Calculated properties

## In3Al2PSb4 (Cm), (010) surface, 8.8 Å film
r2SCAN results
E_surf: 0.5 J/m2

## barium polonide (Fm3̄m), (110) surface, 7.5 Å slab
SCAN+rVV10 results
remark: doubtful: it includes the strain energy of another functional's geometry
E_surf: 0.6 J/m2

## Ga₄Cu₂YCa (Amm2), (110) surface, 7.1 Å slab
PBEsol results
E_surf: 1.3 J/m2

## wurtzite-stannite CdLi₂GeS₄, (010) surface, 13.6 Å slab
PBEsol results
E_surf: 0.2 J/m2

## dilithium oxide (P4₂/mnm), (001) surface, 13.8 Å slab
optB88-vdW results
remark: doubtful: it includes the strain energy of another functional's geometry
E_surf: 1.4 J/m2

## SrTeF6 (C2/m), (100) surface, 8.9 Å film
HSE06 results
E_surf: 0.1 J/m2

## MoTa (P4/nmm), (100) surface, 9.6 Å slab
vdW-DF3-opt1 results
remark: doubtful: it includes the strain energy of another functional's geometry
E_surf: 3.6 J/m2

## Cu2O (P43212), (101) surface, 10.5 Å film
PBEsol results
remark: doubtful: the cells may differ in a second way, such as a distortion that only some of them made, so their differences needn't come from the stated change
E_surf: 0.1 J/m2